Simulation summary

With r²SCAN, we obtain for ZnPd₂Ti₂ (P4/mbm) a volume of 16 Å³/atom.

Calculations on Al₅Pd₂TiHf₂ (P4/mbm) with r²SCAN yield a volume of 17 Å³/atom.

With r²SCAN, we obtain for YIr3Ge2 (P6/mmm) a volume of 17 Å³/atom.

Calculations on InZrMg (P6₃/mmc) with r²SCAN yield a volume of 22 Å³/atom.

Calculations on AuLaO (P4/nmm) with r²SCAN yield a volume of 21 Å³/atom.

Calculations on Ce₂LiCsS₄ (Cmcm) with r²SCAN+rVV10 yield a volume of 27 Å³/atom.

Calculations on Cd2CoBr6 (P-31m) with r²SCAN+U+rVV10 yield a volume of 28 Å³/atom.

Calculations on Ac3Zn2MnO9 (P-3m1) with r²SCAN+U yield a volume of 12 Å³/atom.